DFT results

A dilute Ag solute in TiCr2 (Fd-3m) was studied in r2SCAN, where its heat of solution of Ag on Ti's site equals 2.57 eV, its heat of solution of Ag on Ti's site at saturation equals 2.71 eV and its change of volume by one atom of Ag on Ti's site equals 0.0 Å³.